Calculated properties

HSE predicts that BaMgAuAg(11-20) surface (space group #160) (7.1 Å thick film) (remark: doubtful: it includes the strain energy of another functional's geometry) has an E_surf of 0.6 J/m^2.